crystal	space group	system	functional	calculated smallest direct gap [eV]
Ga2S2Te	#109	+0.5% [100] uniaxial strain	DSH	3.602